First-principles data

formula  system  method  remark  result
Si(110) surface with each topmost Si atom bonded to one H atom  etch step (*Si)(*SiH)SiF2 + HF(g) → (*Si)SiF3 + *SiH2 (HF breaking the Si-Si chain bond; once the site has reacted with 1 HF), A_cell = 1.25 nm²  transition-state theory on r2SCAN+rVV10  this method missed its lab check on barriers  base-10 logarithm of the reaction rate in s⁻¹ per unoccupied site, starting from the gaseous reactant at 1 Torr and 25 °C -11.5; base-10 logarithm of the reaction rate in s⁻¹ per unoccupied site, starting from the gaseous reactant at 1 Torr and 250 °C -5.5; base-10 logarithm of the reaction rate in s⁻¹ per unoccupied site, starting from the gaseous reactant at 1 Torr and 600 °C -2.2; log₁₀ of the surface reaction rate constant k (s⁻¹) from the adsorbed state at 25 °C -6.5; log₁₀ of the surface reaction rate constant k (s⁻¹) from the adsorbed state at 250 °C 1.1
OH-terminated α-quartz SiO2(0001) (geminal silanols, 9.7 OH/nm²)  etch step (*O)2SiCl2 + HF(g) → (*O)SiCl2F + *OH (HF breaking the Si-O back bond), A_cell = 1.44 nm²  transition-state theory on r2SCAN+rVV10  this method missed its lab check on barriers  base-10 logarithm of the reaction rate in s⁻¹ per unoccupied site, starting from the gaseous reactant at 1 Torr and 25 °C -15.0; base-10 logarithm of the reaction rate in s⁻¹ per unoccupied site, starting from the gaseous reactant at 1 Torr and 250 °C -7.6; base-10 logarithm of the reaction rate in s⁻¹ per unoccupied site, starting from the gaseous reactant at 1 Torr and 600 °C -3.5; log₁₀ of the surface reaction rate constant k (s⁻¹) from the adsorbed state at 25 °C -12.5; log₁₀ of the surface reaction rate constant k (s⁻¹) from the adsorbed state at 250 °C -1.9; log₁₀ of the surface reaction rate constant k (s⁻¹) from the adsorbed state at 600 °C 3.8
Si0.5Ge0.5(100)-(2×1), with one F on each dimer atom  etch step (*Ge)2SiF2 + HF(g) → (*Ge)SiF3 + *GeH (HF breaking the Si-Ge back bond; once the site has reacted with 1 F2), bonded neighbors of one Si in the initial state: F (1.58 Å), F (1.59 Å), Ge (2.37 Å), Ge (2.37 Å), lateral cell area 1.22 nm²  transition-state theory on rev-vdW-DF2//r2SCAN+rVV10  r2SCAN+rVV10 missed its lab check on barriers; one random arrangement of the alloy  log10 of the rate per vacant site in s⁻¹ for barrier crossing from the gas phase, 1 Torr and 25 °C -11.8; log10 of the rate per vacant site in s⁻¹ for barrier crossing from the gas phase, 1 Torr and 250 °C -5.8; log10 of the rate per vacant site in s⁻¹ for barrier crossing from the gas phase, 1 Torr and 600 °C -2.4; log10 k (k in s⁻¹) at 25 °C, starting from the adsorbed state -8.7; log10 k (k in s⁻¹) at 250 °C, starting from the adsorbed state 0.2; log10 k (k in s⁻¹) at 600 °C, starting from the adsorbed state 4.9